DFT results

amorphous ternary oxide containing gallium and zinc in a mole ratio of 2 to 1, Ga atom (bonded to 4 O; 3.20 Å from the defect) at interstitial H (charge -1; as a hydroxyl; nearest metals Ga at 2.4 Å, Zn at 2.6 Å, Zn at 2.7 Å, Zn at 3.1 Å and Ga at 3.2 Å)
functional: HSE06 on r2SCAN geometries
remark: such values missed their lab check; a learned potential made the glass; metals trap two of the electrons
C_Q (e²qQ/h) of ⁷¹Ga: 12.0 MHz

amorphous ternary oxide containing gallium and zinc in a mole ratio of 1 to 1, Ga atom (bonded to 4 O; 3.25 Å from the defect) at interstitial H (charge -1; as H on metal; nearest metals Zn at 1.6 Å, Zn at 1.7 Å, Ga at 2.8 Å, Ga at 3.3 Å and Zn at 3.4 Å)
functional: LAK on r2SCAN geometries
remark: such values missed their lab check; a learned potential made the glass; usually not the lowest form at this charge; includes a lasting rearrangement of the glass
C_Q (e²qQ/h) of ⁷¹Ga: 12.6 MHz